TASK predicts that an N vacancy with added O near the interface of Si₃N₄ on the polar faces of GaN (depth 1.5 Å in a-Si₃N₄ from interface 1 with the Ga face (0001) of GaN) (remark: one site in one model; a metastable level in HSE06; the same calculation in HSE06 missed its lab check) has a transition level above valence band of GaN (0/-1) of 1.69 eV. TASK predicts that V_Al near the Al₀.₅Ga₀.₅N/GaN(0001) interface, with the Al₀.₅Ga₀.₅N pseudomorphic (1.6 Å from interface 1 toward the Al₀.₅Ga₀.₅N interior, Ga-face ((0001)) GaN abutting Al₀.₅Ga₀.₅N, 4 N neighbour shell) (remark: one site in one model; a metastable level in HSE06; the defect moves or rebonds away from this site; the same calculation in HSE06 missed its lab check) has a transition level above valence band of GaN (+3/+2) of 0.50 eV. HISS predicts that an O vacancy near the SiO₂/polar-GaN interfaces (depth 1.4 Å in a-SiO₂ from interface 2 with the N face (0001̄) of GaN) (remark: one site in one model; one charge is only metastable; includes a wider rearrangement of the stack; the same calculation in HSE06 missed its lab check) has a transition level above valence band of GaN (+2/+1) of 4.09 eV. HISS predicts that oxygen vacancy near the HfO₂/GaN(0001) interface (2.1 Å deep in a-HfO₂ on N-face GaN (0001̄), interface 2, 3 Hf neighbours) (remark: one site in one model; a lower structure may be missing; the same calculation in HSE06 missed its lab check) has a transition level above valence band of GaN (+2/+1) of 2.86 eV. TASK predicts that Ga vacancy near the interface of coherently strained Al₀.₂₅Ga₀.₇₅N on GaN(0001) (6.1 Å from interface 2 into the Al₀.₂₅Ga₀.₇₅N facing the N-polar (0001̄) face of GaN, bonded to 4 N) (remark: one site in one model; one charge is only metastable; a broken-symmetry spin state; the same calculation in HSE06 missed its lab check) has a transition level above valence band of GaN (+1/0) of -0.08 eV. HSE06 hybrid DFT gives oxygen vacancy near the Al₂SiO₅/GaN(0001) interface (5.0 Å from interface 1 into the amorphous Al₂SiO₅, Ga-polar (0001) GaN/Al₂SiO₅ interface, site with 2 Al + 1 Si neighbours) (remark: one site in one model; one charge is only metastable; not converged with the cell's size; a lower structure may be missing; this method missed its lab check) a transition level above valence band of GaN (+2/+1) of 3.36 eV, a transition level below conduction band of GaN (+2/+1) of -0.15 eV, a transition level above valence band of amorphous Al2SiO5 (+2/+1) of 4.22 eV and a transition level below conduction band of amorphous Al2SiO5 (+2/+1) of 1.49 eV. r2SCAN meta-GGA gives C on N's site near the interface of Al2O3 on GaN(0001) (1.5 Å into the GaN from interface 1, the Ga face, (0001), of GaN against Al2O3) (remark: one site in one model; a metastable level in HSE06; includes a wider rearrangement of the stack; the same calculation in HSE06 missed its lab check) a transition level above valence band of GaN (+2/+1) of 0.54 eV.